DFT results

crystal, symmetry, case, theory, remark, result
OSG (SiCOH) with two methyl groups per three Si atoms (modeled as Si27C18O45H54), -, "reaction Si-O + HCl → Si-Cl + H-O of one molecule with one Si-O bond, product structure for one 1.62 Å bond taken as typical, between an attacked Si with 3 O and 1 C nearest neighbours and a leaving O with 2 Si at 150° to the bond", r2SCAN+rVV10, the glass is a bond-switching model, Bader charge of the attacked Si 3.07 e; Bader charge of the leaving O -1.48 e; Bader charge of the molecule's Cl -0.76 e; Bader charge of the transferred H 0.66 e
the reaction CoCp(CO)* → Co(Cp)* + CO* on Co(0001), -, -, rev-vdW-DF2, this method puts whole depositions too far uphill, reaction energy (each species adsorbed separately) 0.20 eV
bare Ru(0001), -, "ordered monolayer of the carboxylic acid C13H23F3O2 (R-COOH → RCOO* + ½ H2, R = 12,12,12-trifluorododecyl), 3.17 molecules per nm², 1 per cell", optB88-vdW on rev-vdW-DF2 geometries, this kind of calculation missed its lab check; such changes were mostly too negative; noisy by about 0.05 eV, change in work function on coating -0.16 eV
low-density non-crystalline InGaZnO4 (mass density 4.75 g/cm³), -, "O atom (bonded to 1 In and 2 Ga at 1.83 to 2.12 Å), pristine, quenched model 2", r2SCAN with semicore states, such values missed their lab check; a learned potential made the glass, quadrupole coupling C_Q of ¹⁷O 4.93 MHz
isolated neutral Nb–La diatomic system, -, "pair energy minus the sum of the isolated-atom energies, lowest state found", scalar-relativistic LDA, not checked against measurements, interaction energy (0.8 Å apart) 623.4 eV; interaction energy (0.9 Å apart) 393.2 eV; interaction energy (1 Å apart) 253.5 eV; interaction energy (1.1 Å apart) 162.4 eV; interaction energy (1.2 Å apart) 104.8 eV; interaction energy (1.3 Å apart) 66.52 eV
surface reaction cyclo[CH(SiH2)CHCHCHCH]* → cyclo[CH(SiH)CHCHCHCH]* + H* over the Si-terminated (111) plane of CoSi2, -, -, rev-vdW-DF2, this method missed its lab check, activation barrier from the adsorbed reactant 0.21 eV
gas-phase reaction Hf(CH3O)3Cp + B(OH)(OSiH3)2 → Hf(OB(OSiH3)2)(CH3O)2Cp + CH3OH, -, second reactant: a molecular model of boron's hydroxyl; surface modeled: silica, ωB97X-D3(BJ), -, Hf-O distance (new bond in the first product) 1.98 Å; Hf-O Mayer bond order (new bond in the first product) 0.86; Hirshfeld charge on the Hf in the first product 0.74 e; H-O distance (new bond in the second product) 0.96 Å; H-O Mayer bond order (new bond in the second product) 0.98
isolated slab with 3 metal-atom layers built from bulk ferroelectric Pca21 Hf0.5Zr0.5O2 in the (111) orientation, -, "polar axis c, Hf and Zr in alternate planes, in-plane lattice relaxed, with areas as cut, bare", r2SCAN+rVV10, not checked against measurements, mean bond length of O bound to 2 cations (at the polarization's negative face) 1.99 Å; mean Bader charge of O bound to 2 cations (at the polarization's negative face) -1.26 e; mean bond length of O bound to 3 cations (at the polarization's negative face) 2.12 Å; mean Bader charge of O bound to 3 cations (at the polarization's negative face) -1.33 e; mean bond length of O bound to 4 cations (at the polarization's negative face) 2.18 Å; mean Bader charge of O bound to 4 cations (at the polarization's negative face) -1.34 e
acac* + HCOOH* → Hacac* + HCOO* on Mo(111), -, "Hacac: acetylacetone (enol), acac: acetylacetonate", RPBE//rev-vdW-DF2, -, activation barrier from the separately adsorbed reactants 0.93 eV
m-HfO2, -, "nitrogen–nitrogen complex (N_O–N_O), charge -1, spin 1/2, on the O site with 4 Hf at a mean 2.20 Å and the O site with 4 Hf at a mean 2.20 Å, about Ci symmetry, nucleus: O with 3 Hf at 2.03 to 2.11 Å, 2.94 Å from the atom with the most spin, mean of 2 alike", HSE, this charge is never the stable one, principal ¹⁷O hyperfine value (smallest in size) -1.50 MHz; principal ¹⁷O hyperfine value (middle in size) -1.69 MHz; principal ¹⁷O hyperfine value (largest in size) -4.97 MHz; core-polarization part of the isotropic ¹⁷O hyperfine coupling 0.76 MHz
gas-phase dissociative ionization e⁻ + TeH(iPr) → Te(iPr) + H⁺ + 2 e⁻, -, -, ωB97M-V//ωB97X-D3(BJ), not checked against measurements; a structure keeps a stray imaginary mode, thermochemical threshold energy at 0 K 16.14 eV
α-quartz SiO2, P3221, "S on O's site next to interstitial F, charge -1, atom: F with 1 Si at 1.68 Å, part of the defect", PBEsol ΔSCF on r2SCAN geometries, "such values missed their lab check, which had only other elements", core-level F 1s binding-energy shift (relative to F on O's site at charge +1) -6.45 eV
H interstitial in 3:1:2 (In:Ga:Zn) amorphous In-Ga-Zn oxide, -, "structure 3, 168 atoms per cell", DD-PBE0 + transition-state theory with r2SCAN prefactors, "a learned potential made the glass; the activation energy is too high, to judge by measurements; corrected for the glass's own relaxation", "activation energy of the defect's diffusivity (charge +1, 100 to 400 °C) 1.30 eV; log10 of the diffusivity's Arrhenius prefactor in cm²/s (charge +1, 100 to 400 °C) -1.5"
monoclinic Ga2O3, -, "fluorine substitutional on oxygen (F_O), charge +1, on the O site with 3 Ga at 1.84 to 1.94 Å, atom: Ga with 3 O at 1.80 to 1.82 Å and 1 F at 1.93 Å, 1.9 Å from the defect", r2SCAN ΔSCF, "such values missed their lab check, which had only other elements", core-level Ga 2p binding-energy shift (relative to the same site in the perfect crystal) 1.00 eV; core-level Ga 2p binding-energy shift (relative to the mean over Ga's sites in the perfect crystal) 1.04 eV; initial-state part of the Ga 2p shift (relative to the same site in the perfect crystal) 0.91 eV; final-state (screening) part of the Ga 2p shift (relative to the same site in the perfect crystal) 0.09 eV
gaseous NiI2⁺, -, "doublet, rearranged, cation of: nickel diiodide", ωB97X-D3(BJ), the ion may have a lower form, zero-point energy 0.034 eV
aluminum-doped HfO2/SiO2 on (001) silicon, -, Al atom (bonded to 4 O at 1.73 to 1.82 Å; 0.9 Å into the amorphous HfO2 from the SiO2/HfO2 interface nearest the channel's lower face) in a stack, r2SCAN ΔSCF on HSE06 geometries, atoms' shifts narrowly missed their lab check; one small model of the interface; a final state kept from drawing electrons into an empty level, "core-level Al 2p binding energy (from the valence band maximum of Si, calibrated to one measured line) 75.90 eV"
charge-compensated Al/Gd co-doped polar orthorhombic ZrO2 (Pca2_1) with Al on 6.25% and Gd on 6.25% of cation sites and vacancies on 3.12% of O sites, -, "σ = 0, Zr28Al2Gd2O62 SQS (one configuration), monodomain, direction 1 = longest axis, direction 3 = +P defined from the fluorite structure", GGA-PBEsol, not checked against measurements; a more distorted form of the stress-free polar phase is lower, piezoelectric constant e33 -1.96 C/m²; piezoelectric constant e31 -1.57 C/m²; piezoelectric constant e32 -1.59 C/m²; piezoelectric constant e15 -0.20 C/m²; piezoelectric constant e24 0.83 C/m²
hexagonal WC, P-6m2, "O randomly substituted for C, c = 11.8/100 per lattice site, or 24% relative to C sites only", r2SCAN on PBEsol geometries, -, rough share of the projected density of states at the Fermi level (on W) 93 %; rough share of the projected density of states at the Fermi level (on C) 2 %; rough share of the projected density of states at the Fermi level (on O) 5 %
Hf0.5Zr0.5O2 (polar orthorhombic Pca2₁) doped with Ga on 6.25% of the cation sublattice and charge-balanced by vacancies on 1.56% of O sites, -, "(111) layer under equibiaxial strain of -1%, one Hf15Zr15Ga2O63 special quasi-random cell, domain-wall-free switching through Pbcm with oxygen displaced across the cation layers", GGA-PBEsol, not checked against measurements, "switching barrier 133.5 meV per formula unit; energy of the reversed state relative to the start, with the dopants left in place 4.9 meV per formula unit; spontaneous polarization (half the charge switched along c) 70.4 μC/cm²"
alpha-As2Te3, C2/m, "Cr on As's site, on the 4i site with 6 Te neighbours at a mean 2.87 Å", DD-RSH-CAM, -, "distance from the Cr atom to its nearest neighbour, Te (charge 0) 2.73 Å; displacement of the Cr atom from the lattice site (charge 0) 0.18 Å; distance from the Cr atom to its nearest neighbour, Te (charge -1) 2.74 Å; displacement of the Cr atom from the lattice site (charge -1) 0.09 Å"
amorphous GaZnO_x (Ga/Zn = 5/1), -, "O atom (bonded to 2 Ga and 1 Zn; 3.22 Å from the defect) at interstitial H (charge -1; as a hydroxyl; nearest metals Ga at 2.3 Å, Ga at 2.4 Å, Ga at 2.4 Å, Ga at 2.9 Å and Ga at 3.0 Å)", HSE06 on r2SCAN geometries, "such values missed their lab check; a learned potential made the glass; metals trap two of the electrons, and in HSE06 such forms are almost never as stable as charge +1", quadrupole coupling C_Q of ¹⁷O 5.46 MHz
gas-phase dissociative electron attachment e⁻ + AlMe2(nPr) → AlMe2⁻ + nPr, -, -, r2SCAN-D4//ωB97X-D3(BJ), not checked against measurements, thermochemical threshold energy at 0 K 2.30 eV
reaction of the HF2⁻ anion with SiF3–SnH3 (model compound for SiGeSn) that cleaves the Si–Sn linkage in water, -, "3 additional explicit water molecules, 1 M etchant, associative mechanism", ωB97M-V/C-PCM//B3LYP-D4, this method missed its lab check, "Gibbs energy of the reactant complex relative to the separated reactants (25 °C) 17.5 kJ/mol; Gibbs energy of the first intermediate relative to the separated reactants (adduct, 25 °C) -15.3 kJ/mol; Gibbs energy of the second transition state relative to the separated reactants (Si-F forms and H transfer, 25 °C) -1.8 kJ/mol; Gibbs energy of the second intermediate relative to the separated reactants (adduct, 25 °C) -17.2 kJ/mol; Gibbs energy of the third transition state relative to the separated reactants (Si-Sn breaks, 25 °C) -4.7 kJ/mol; Gibbs energy of the third intermediate relative to the separated reactants (with the bond broken and a new group on the center, 25 °C) -20.7 kJ/mol"
"OH-terminated wz-CoO(0001), 5.7 bridge-bonded OH per nm², a model for cobalt's native oxide", -, "reaction O-H* + Mo(NMe2)4 → O-Mo(NMe2)3* + HNMe2 (Mo(NMe2)4 = tetrakis(dimethylamido)molybdenum), slab cell with a surface area of 1.40 nm²", rev-vdW-DF2//r2SCAN+rVV10, not checked against measurements; this method nearly closes the oxide's gap, reaction energy (from the separated reactants to the adsorbed products) -2.00 eV; reaction energy (from the separated reactants to the separated products) -1.41 eV; desorption energy of the gaseous product 0.60 eV
gas-phase reaction CH3CHNH → CH3CN + H2, -, -, optB88-vdW//PBE0-D3(BJ), the same calculation in ωB97M-V missed its lab check on main-group barriers, activation enthalpy at 298 K (one step) 358.6 kJ/mol
the gas-phase ion-pair formation e⁻ + FeBr(CO)4 → FeBr(CO)3⁻ + CO⁺ + e⁻, -, -, B2GP-PLYP-D3(BJ)//ωB97X-D3(BJ), not checked against measurements; the double hybrid and the other functionals disagree; spin-contaminated, thermochemical threshold energy at 0 K 13.30 eV
diamond-cubic Ge, Fd-3m, "substitutional silicon atom (Si_Ge), zero net charge", GGA-PBEsol, the host's gap nearly or wholly closes in this functional, stretching force constant between Si and Ge (the 4 nearest Ge) 6.7 eV/Å²
Ta in place of Ti at the 180° domain wall on (100) in tetragonal BaTiO3, -, "with a and b clamped to SrTiO3, charge +1, defect at (0.5, 0.5, 0.5) of the non-polar parent's cell, one defect per 65 Å² of wall, wall moving held flat", LDA on r2SCAN+rVV10 geometries, "not checked against measurements; uncorrected for its images' field, which can attract the wall; may not be converged with the cell's length", barrier for the wall to step through the defect (easier direction) 0.242 eV; barrier for the wall to step through the defect (harder direction) 0.242 eV; highest overall climb for the wall to pass the defect (easier direction) 0.356 eV; highest overall climb for the wall to pass the defect (harder direction) 0.357 eV
"hydroxylated α-Al2O3(0001), with 15.3 bridging OH per nm²", -, "C atom (in C3H9Si; bonded to 3 H and Si; one of 3 alike) of the adsorbed product of the step O-H* + SiMe3Cl → O-SiMe3* + HCl, coverage 0.73 per nm²", r2SCAN on r2SCAN+rVV10 geometries, the product may have lower forms, "Bader charge of C (ground state) -0.71 e; Bader charge of C (with the core hole, counting its charge) -1.39 e; adsorbate's gain of Bader electrons with the core hole (which overstates the charge transfer) 0.10; range of the initial-state C 1s shifts over the like atoms (highest less lowest) 0.37 eV"
H2 adsorbed on Rh(111) already carrying 7.9 H adatoms per square nanometre, -, lateral cell area: 1.01 nm², RPBE//rev-vdW-DF2, the same calculation in rev-vdW-DF2 missed its lab check on clean surfaces, adsorption energy (negative if bound) -0.12 eV
bare RuAl(110) surface, -, "O atom (bonded to C, and to Ru of the surface; one of 3 alike) of intact adsorbed tricarbonyl(1,3-cyclohexadiene)ruthenium, adsorbed at an areal density of 1.00/nm²", RPBE ΔSCF on r2SCAN+rVV10 geometries, "its lab check passed, but had no case like this", "core-level O 1s binding energy (from the Fermi level, calibrated to one measured line) 530.94 eV"
surface reaction Pt(CH3)(ads) + H(ads) → Pt(ads) + CH4(ads) on Pt(111), -, -, optB88-vdW//rev-vdW-DF2, this method puts whole depositions too far uphill, reaction energy (each species adsorbed separately) 0.21 eV